Calculated properties

[PBEsol] rutile TiO2 with 1 La for Ti and 1 Sb for Ti in 16 formula units, lowest arrangement found, stress-free, space group P1, the ideal rutile cell's axes a ≤ b (remark: the same calculation in PBEsol on the r2SCAN+rVV10 structure missed its lab check; the rutile cell is partly reconstructed; the rutile cell can't hold a distortion that may lower it): optical dielectric constant along the a axis = 6.54, relative permittivity at optical frequencies for E ∥ b = 6.59, electronic (ion-clamped) permittivity along c = 7.59
[LDA] perovskite CaTiO3 with 2 Nd for Ca and 2 Al for Ti in 8 formula units, one quasi-random cell, stress-free, space group Pm, pseudocubic axes a ≤ b ≤ c (remark: the same calculation in PBEsol on the r2SCAN+rVV10 structure missed its lab check): optical dielectric constant along the a axis = 5.72, relative permittivity at optical frequencies for E ∥ b = 5.62, electronic (ion-clamped) permittivity along c = 5.69
[PBEsol] RP-structured Ba3Hf2O7, (001) film at -2% biaxial strain, space group Ccce, the ideal Ruddlesden-Popper cell's axes a ≤ b (remark: the same calculation in PBEsol on the r2SCAN+rVV10 structure missed its lab check): optical dielectric constant along the a axis = 4.55, relative permittivity at optical frequencies for E ∥ b = 4.55, electronic (ion-clamped) permittivity along c = 4.58
[LDA] rutile TiO2 with 4 interstitial H and 1 Ti vacancy in 16 formula units, energetically most favorable arrangement found, stress-free (P1), referred to the ideal rutile cell with a ≤ b (remark: the same calculation in PBEsol on the r2SCAN+rVV10 structure missed its lab check; the rutile cell can't hold a distortion that may lower it): optical dielectric constant along the a axis = 6.91, relative permittivity at optical frequencies for E ∥ b = 6.90, electronic (ion-clamped) permittivity along c = 7.98
[PBEsol] MgO in the rock-salt structure with Be occupying 12 of the 16 Mg sites in the cell, minimum-energy configuration among those sampled, fully optimized, C2/m symmetry, a ≤ b ≤ c in pseudocubic notation (remark: the same calculation in PBEsol on the r2SCAN+rVV10 structure missed its lab check; the rock-salt cell is probably only metastable; the structure is a saddle, not a minimum): optical dielectric constant along the a axis = 3.49, relative permittivity at optical frequencies for E ∥ b = 3.49, electronic (ion-clamped) permittivity along c = 3.52
[LDA] lanthanum- and potassium-codoped perovskite SrHfO3, 1 La and 1 K for Sr per 8 formula units, lowest-energy configuration found, zero stress, space group Pm, pseudocubic axes with a ≤ b ≤ c (remark: the same calculation in PBEsol on the r2SCAN+rVV10 structure missed its lab check): optical dielectric constant along the a axis = 4.48, relative permittivity at optical frequencies for E ∥ b = 4.50, electronic (ion-clamped) permittivity along c = 4.52
[PBEsol] anatase TiO2 with 2 W for Ti and 1 Ti vacancy in 16 formula units, lowest arrangement found, stress-free, space group C2, the ideal anatase cell's axes a ≤ b (remark: the same calculation in PBEsol on the r2SCAN+rVV10 structure missed its lab check): optical dielectric constant along the a axis = 6.51, relative permittivity at optical frequencies for E ∥ b = 6.51, electronic (ion-clamped) permittivity along c = 5.91
[PBEsol on r2SCAN+rVV10 geometries] perovskite SrZrO3 with 2 Nd substituting for Sr and 1 Sr vacancy per 8 formula units, lowest-energy configuration found, zero stress, space group Pm, pseudocubic axes with a ≤ b ≤ c (remark: this method missed its lab check): optical dielectric constant along the a axis = 4.66, relative permittivity at optical frequencies for E ∥ b = 4.68, electronic (ion-clamped) permittivity along c = 4.77
[LDA] defective SrZrO3 in the perovskite structure with 1 O vacancy and 2 Zr-site Y per 8 f.u., lowest-energy configuration found, zero stress, space group Pm, pseudocubic axes with a ≤ b ≤ c (remark: the same calculation in PBEsol on the r2SCAN+rVV10 structure missed its lab check): optical dielectric constant along the a axis = 4.52, relative permittivity at optical frequencies for E ∥ b = 4.48, electronic (ion-clamped) permittivity along c = 4.47
[PBEsol on r2SCAN+rVV10 geometries] Er-doped rutile TiO2 with 1 Er replacing Ti and 1 interstitial H per 16 formula units, energetically most favorable arrangement found, stress-free (P1), referred to the ideal rutile cell with a ≤ b (remark: this method missed its lab check; the rutile cell can't hold a distortion that may lower it): optical dielectric constant along the a axis = 6.85, relative permittivity at optical frequencies for E ∥ b = 6.88, electronic (ion-clamped) permittivity along c = 8.08
[PBEsol on r2SCAN+rVV10 geometries] perovskite BaZrO3 with 1 N for O and 1 F for O in 8 formula units, lowest arrangement found, stress-free, space group Pmm2, pseudocubic axes a ≤ b ≤ c (remark: this method missed its lab check; its symmetry isn't settled): optical dielectric constant along the a axis = 4.94, relative permittivity at optical frequencies for E ∥ b = 4.95, electronic (ion-clamped) permittivity along c = 4.97
[LDA] perovskite compound LaLuO3, pseudomorphic (111) layer, equibiaxial strain +2%, crystal symmetry P21/c, pseudocubic axis convention a ≤ b ≤ c (remark: the same calculation in PBEsol on the r2SCAN+rVV10 structure missed its lab check): optical dielectric constant along the a axis = 4.71, relative permittivity at optical frequencies for E ∥ b = 4.71, electronic (ion-clamped) permittivity along c = 4.51